Compound, System, Functional, Remark, Result
clean (-111) face of ZrO2 in the monoclinic phase, "O atom (in C3H5O2; bonded to C, and to Zr of the surface; one of 2 alike) of reacted EtCOOH (split into C3H5O2 (on Zr) and H (on O)), adsorbate coverage of 0.75 per nm²", PBEsol ΔSCF on r2SCAN+rVV10 geometries, "its lab check passed, but had no case like this; other products may be lower", "O 1s BE (vs. E_vac of the adsorbate-free surface, one-point calibration to experiment) 536.98 eV; O 1s binding energy shift relative to the substrate peak 1.64 eV"
"hydroxylated wurtzite ZnO(0001), with 5.6 bridging OH per nm²", "O atom (bonded to C, and to Zn of the surface; accepting an H bond from O) of intact adsorbed HCOOH, coverage 0.92 per nm²", r2SCAN ΔSCF on r2SCAN+rVV10 geometries, "the slab has an unscreened polarization field; the slab's own field lowers the top's lines by roughly 0.2 eV against the substrate's; at best metastable, as a reacted form is lower; a bond of the surface opens", "O 1s BE (vs. E_vac of the adsorbate-free surface, one-point calibration to experiment) 534.40 eV; O 1s binding energy shift relative to the substrate peak 1.12 eV; initial-state contribution to the O 1s core-level shift relative to the substrate peak -0.19 eV"
(101)-oriented α-cristobalite SiO2 with a single-silanol surface concentration of 4.9 × 10¹⁴ cm⁻², "surface O atom (bonded to H and Si, and to V of the adsorbate; level with the adsorbate-free surface's top heavy atom) beside the adsorbed product of the step O-VO(OiPr)2* + H → O-VO(OiPr)(OCMe2)* + H2 (earlier: VO(OiPr)3 binds at O-H and loses OiPr as iPrOH), adsorbate coverage of 0.61 per nm²", PBEsol ΔSCF on r2SCAN+rVV10 geometries, "its lab check passed, but had no case like this; the product may have lower forms", "O 1s BE (vs. E_vac of the adsorbate-free surface, one-point calibration to experiment) 539.00 eV; O 1s binding energy shift relative to the substrate peak 1.06 eV"
"fluorinated monoclinic HfO2(-111), with 18.3 F per nm²", "surface O atom (bonded to 3 Hf; 3.2 Å below the adsorbate-free surface's top heavy atom; one of 2 alike) beside intact adsorbed Ta(NMe2)5, coverage 0.76 per nm²", r2SCAN ΔSCF on r2SCAN+rVV10 geometries, "its lab check passed, but had no case like this; the surface is metastable, as it has a lower form; a bond of the surface opens", "O 1s BE (vs. E_vac of the adsorbate-free surface, one-point calibration to experiment) 537.60 eV; O 1s binding energy shift relative to the substrate peak -0.24 eV; initial-state contribution to the O 1s core-level shift relative to the substrate peak -0.23 eV; O 1s final-state shift vs. the substrate line -0.01 eV"
adsorbate-free (100) surface of Si0.5Ge0.5 with p(2×2)-ordered tilted dimers, "O atom (bonded to Mo) of intact adsorbed MoO2Cl2, adsorbate coverage of 0.82 per nm²", HSE06 ΔSCF on r2SCAN+rVV10 geometries, "its lab check passed, but had no case like this; one random arrangement of the alloy; at best metastable, as a reacted form is lower; less sure, as electrons probably drifted into a level that the hole pulls down", "O 1s BE (vs. E_vac of the adsorbate-free surface, one-point calibration to experiment) 536.07 eV"
"Al2O3 (amorphous, bare surface)", "O atom (in CH3O; bonded to C, and to Al of the surface; accepting an H bond from O) of reacted MeOH (split into CH3O (on Al) and H (on O)), adsorbate coverage of 0.90 per nm²", HSE06 ΔSCF on r2SCAN+rVV10 geometries, "one small patch, and a learned potential made the glass; other products may be lower", "O 1s BE (vs. E_vac of the adsorbate-free surface, one-point calibration to experiment) 537.24 eV; O 1s binding energy shift relative to the substrate peak 0.41 eV"
"GaN(0001), with OH on three in four of the top Ga atoms and H2O on the rest", "surface O atom (bonded to H and Ga, and to Zn of the adsorbate; donating an H bond to O; level with the adsorbate-free surface's top heavy atom; one of 3 alike) beside the adsorbed product of the step O-H* + ZnEt2 → O-ZnEt* + C2H6, coverage 0.95 per nm²", r2SCAN ΔSCF on r2SCAN+rVV10 geometries, "its lab check passed, but had no case like this; the slab has an unscreened polarization field; the surface is metastable, as it has a lower form; the slab's own field lowers the top's lines by roughly 0.2 eV against the substrate's; the product may have lower forms", "O 1s BE (vs. E_vac of the adsorbate-free surface, one-point calibration to experiment) 536.29 eV"
surface-hydroxylated anatase TiO2(001) (4.7 OH_t/nm²), "surface O atom (bonded to 2 Ti, and to Ti of the adsorbate; 1.1 Å below the adsorbate-free surface's top heavy atom) beside the adsorbed product of the step O-TiBr3* + H2O → O-TiBr2(OH)* + HBr (earlier: TiBr4 binds at O-H and loses Br as HBr), adsorbate coverage of 0.78 per nm²", PBEsol ΔSCF on r2SCAN+rVV10 geometries, "its lab check passed, but had no case like this; the real surface's full reconstruction is left out; the product may have lower forms", "O 1s BE (vs. E_vac of the adsorbate-free surface, one-point calibration to experiment) 535.86 eV; O 1s binding energy shift relative to the substrate peak 0.18 eV"